At the HSE06 level, a (11-20) slab of FeCo5Pd2 (space group P3m1) (6.4 Å thin film) (remark: doubtful: the cells may be in different spin or electronic states, so their differences needn't come from the stated change) shows a net spin moment of 1.72 μB per atom. At the HSE06 level, YMnC2 (space group P63/mmc) shows a net spin moment of 0.77 μB per atom. According to BEEF-vdW, a (11-20) slab of CoPt (space group R3m) (5.3 Å thin film) has a net spin moment of 1.09 μB per atom. According to HISS, a (10-10) slab of La2Fe3 (space group P-3m1) (7.0 Å thin film) has a net spin moment of 1.23 μB per atom. According to N12, a (110) slab of Co3PtNi2 (space group C2/m) (9.7 Å thin film) has a net spin moment of 1.12 μB per atom. According to r²SCAN, VSnPtSe6 (space group Cm) has a net spin moment of 0.15 μB per atom. According to LDA, a (11-20) slab of Co2BiO6 (space group P-31m) (7.3 Å thin film) has a net spin moment of 0.41 μB per atom. According to LDA, a (100) slab of NpAs2 (space group P4/nmm) (9.8 Å thin film) has a net spin moment of 0.94 μB per atom. According to HISS, MoRh2Co (space group I4/mmm) has a net spin moment of 0.66 μB per atom. At the r²SCAN level, a (10-10) film of VNi3 (about 8 Å thick, with Co for the outermost Ni) (remark: doubtful) shows a net spin moment of 0.12 μB per atom. At the PBEsol level, WIr2Co (space group Ama2) shows a net spin moment of 0.05 μB per atom. At the PBEsol level, a (110) slab of ZrRuFeSn (space group F-43m) (6.7 Å thin film) (remark: doubtful) shows a net spin moment of 0.21 μB per atom. According to HSE06, a (100) slab of CoCrAs2 (space group Pmn21) (3.5 Å thin film) has a net spin moment of 1.25 μB per atom. At the PBEsol level, a film, in (0001) orientation, of Fe2Co3 (around 10 Å thick, {111} surface in the parent cubic setting, substitutional Ni on the outermost Fe sites) shows a net spin moment of 1.29 μB per atom. At the LDA level, a 2D sheet of ZrVS2Se2 (space group P2/m) (N = 2 layers) shows a net spin moment of 0.16 μB per atom. At the r2SCAN+rVV10 level, a (111) slab of L12 Mn3Sb (space group Pm-3m) (4.3 Å thin film) (remark: doubtful) shows a net spin moment of 3.11 μB per atom.